Computed values

Crystal & Symmetry & System & Theory & Formation energy [eV/atom] \\
\hline
strontium lutetium oxide (Sr2Lu2O5) & R-3m & spin-paired calculation & DFT-r2SCAN & -3.4 \\